Simulation summary

According to HSE06 hybrid DFT, YAlO3 (space group #167) has a calculated smallest valence-to-conduction band separation at the same k-point of 6.80 eV.